r²SCAN ΔSCF on r²SCAN+rVV10 geometries gives a surface Hf atom (bonded to 4 O, and to C of the adsorbate; 0.8 Å below the adsorbate-free surface's top heavy atom) beside reacted AlMe3 (split into C2H6Al (on Hf and O) and CH3 (on Hf)) on HfO2(001) (monoclinic, clean surface) (surface coverage 0.95 nm⁻²) (remark: its lab check passed, but had no case like this; the surface is metastable, as it has a lower form; other products may be lower; less sure for a transition metal in a compound) a core-level Hf 4f7/2 binding-energy shift (relative to the substrate's own line) of -0.36 eV, an initial-state part of the Hf 4f7/2 shift (relative to the substrate's own line) of -0.56 eV and a final-state (screening) part of the Hf 4f7/2 shift (relative to the substrate's own line) of 0.20 eV.